First-principles data

formula & symmetry & case & functional & remark & result & measured \\
\hline
In1 P1 & - & interstitial Ni, defect conc. 1E20/cm³, charge 0 & r2SCAN + T-matrix and Boltzmann transport & this method missed its lab check & lattice contribution to the thermal conductivity at 200 K 28.4 W/(m·K); lattice contribution to the thermal conductivity at 400 K 16.0 W/(m·K); lattice contribution to the thermal conductivity at 600 K 11.3 W/(m·K) & - \\
C & Fd$\bar{3}$m, cubic & substitutional Ce dopant, [defect] = 1×10²⁰ cm⁻³, q = +2, ignoring scattering from mobile carriers & r2SCAN + T-matrix and Boltzmann transport & this method missed its lab check on dopants that give free carriers & lattice contribution to the thermal conductivity at 200 K 503 W/(m·K); lattice contribution to the thermal conductivity at 400 K 344 W/(m·K); lattice contribution to the thermal conductivity at 600 K 321 W/(m·K) & - \\
wurtzite AlN & P63mc & Pb on Al's site, charge +1, no free-carrier scattering, 1e20 defects/cm³, averaged over directions & PBEsol (partly with r2SCAN force constants) + T-matrix and Boltzmann transport & the same calculation in r2SCAN missed its lab check on dopants that give free carriers; the defect's scattering is probably a little low; from a small supercell, whose images affect the defect strongly & lattice contribution to the thermal conductivity at 200 K 132 W/(m·K); lattice contribution to the thermal conductivity at 400 K 88.9 W/(m·K); lattice contribution to the thermal conductivity at 600 K 65.7 W/(m·K) & - \\
Mg1 O1 & - & substitutional Au impurity at the Mg site, [defect] = 1×10²⁰ cm⁻³, q = -1, ignoring scattering from mobile carriers & HSE06 (partly with r2SCAN force constants) + T-matrix and Boltzmann transport & the same calculation in r2SCAN missed its lab check on dopants that give free carriers; the defect's scattering is probably a little low; may not be converged in the phonon mesh & lattice contribution to the thermal conductivity at 200 K 50.3 W/(m·K); lattice contribution to the thermal conductivity at 400 K 29.5 W/(m·K); lattice contribution to the thermal conductivity at 600 K 20.0 W/(m·K) & - \\
beta-Si$_{3}$N$_{4}$ & P6$_{3}$/m, hexagonal & interstitial Mg, defect charge +2, conc. 1E20 cm-3, w/o free-carrier scattering, directional avg. & PBEsol (partly with r2SCAN force constants) + T-matrix and Boltzmann transport & the same calculation in r2SCAN missed its lab check on dopants that give free carriers; the defect's scattering is probably a little low; this method makes the pure crystal's conductivity far too high; rough, as an atom is too loosely held to be harmonic & lattice contribution to the thermal conductivity at 200 K 176 W/(m·K); lattice contribution to the thermal conductivity at 400 K 85.9 W/(m·K); lattice contribution to the thermal conductivity at 600 K 55.9 W/(m·K) & - \\
4H-SiC & P63mc & Pt on C's site, 4H polytype, quasi-cubic (k) C site, neutral, 1e20 defects/cm³, averaged over directions & PBEsol (partly with r2SCAN force constants) + T-matrix and Boltzmann transport & the same calculation in r2SCAN missed its lab check; from a small supercell, whose images affect the defect strongly & lattice contribution to the thermal conductivity at 200 K 136 W/(m·K); lattice contribution to the thermal conductivity at 400 K 88.0 W/(m·K); lattice contribution to the thermal conductivity at 600 K 67.7 W/(m·K) & - \\
B1 N1 & F$\bar{4}$3m, cubic & - & HSE06 (partly with r2SCAN force constants) + Boltzmann transport (3- and 4-phonon and isotope scattering) & only informally compared with measurements & lattice contribution to the thermal conductivity at 200 K 1820 W/(m·K); lattice contribution to the thermal conductivity at 300 K 905 W/(m·K); lattice contribution to the thermal conductivity at 400 K 665 W/(m·K); lattice contribution to the thermal conductivity at 600 K 467 W/(m·K) & thermal conductivity = 7.4 W/(cm K) (zincblende) \\
Al1 Sb1 & - & substitutional Ge impurity at the Sb site, [defect] = 1×10²⁰ cm⁻³, q = -1, ignoring scattering from mobile carriers & HSE06 (partly with r2SCAN force constants) + T-matrix and Boltzmann transport & the same calculation in r2SCAN missed its lab check on dopants that give free carriers; the defect's scattering is probably a little low & lattice contribution to the thermal conductivity at 200 K 65.6 W/(m·K); lattice contribution to the thermal conductivity at 400 K 34.3 W/(m·K); lattice contribution to the thermal conductivity at 600 K 22.5 W/(m·K) & - \\
Si & - & interstitial Au, [defect] = 1×10²⁰ cm⁻³, q = +1, ignoring scattering from mobile carriers & r2SCAN + T-matrix and Boltzmann transport & this method missed its lab check on dopants that give free carriers; rough, as an atom is too loosely held to be harmonic & lattice contribution to the thermal conductivity at 200 K 55.4 W/(m·K); lattice contribution to the thermal conductivity at 400 K 38.9 W/(m·K); lattice contribution to the thermal conductivity at 600 K 30.5 W/(m·K) & - \\
baddeleyite-type HfO$_{2}$ & - & substitutional vanadium impurity at the Hf site, defect charge +1, conc. 1E20 cm-3, w/o free-carrier scattering, directional avg. & HSE06 (partly with r2SCAN force constants) + T-matrix and Boltzmann transport & the same calculation in r2SCAN missed its lab check on dopants that give free carriers; the defect's scattering is probably a little low; the host's anharmonic force constants fit less well than usual & lattice contribution to the thermal conductivity at 200 K 13.5 W/(m·K); lattice contribution to the thermal conductivity at 400 K 7.62 W/(m·K); lattice contribution to the thermal conductivity at 600 K 5.49 W/(m·K) & - \\
O1 Zn1 & - & substitutional As impurity at the O site, charge state 0, 1 unpaired electron, defect density 1e20 cm⁻³, isotropic average & HSE06 (partly with r2SCAN force constants) + T-matrix and Boltzmann transport & the same calculation in r2SCAN missed its lab check; leaves out scattering by the defect's spin or reorientation & lattice contribution to the thermal conductivity at 200 K 34.2 W/(m·K); lattice contribution to the thermal conductivity at 400 K 19.6 W/(m·K); lattice contribution to the thermal conductivity at 600 K 13.7 W/(m·K) & - \\
Ga1 In1 O4 Zn1 & R3m, rhombohedral & substitutional Sc impurity at the Zn site, ordered cell, q = +1, no phonon-electron scattering, n$_{def}$ = 1e20 cm⁻³, isotropic average & r2SCAN + T-matrix and Boltzmann transport & this method missed its lab check on dopants that give free carriers; the defect's scattering is probably a little low; the real, disordered material conducts heat much less well & lattice contribution to the thermal conductivity at 200 K 40.6 W/(m·K); lattice contribution to the thermal conductivity at 400 K 16.6 W/(m·K); lattice contribution to the thermal conductivity at 600 K 10.6 W/(m·K) & - \\